## FeSeS(0 0 1) surface (P2_13), d_slab = 11.0 Å
PBEsol results
surface energy: 1.22 J/m2

## Ta2NbRu(1 1 0) surface (Fm-3m), d_slab = 6.8 Å
HISS+SOC results
remark: doubtful: it includes the strain energy of another functional's geometry
surface energy: 2.98 J/m2

## B3NPAs (Cm), (010) surface, 8.9 Å film
r2SCAN results
surface energy: -0.28 J/m2

## Bi2Te2Se(0 1 0) surface (P2_1/m), d_slab = 6.5 Å
HSE06 results
remark: doubtful: the cell's symmetry or starting geometry may have kept it from a lower structure
surface energy: 0.25 J/m2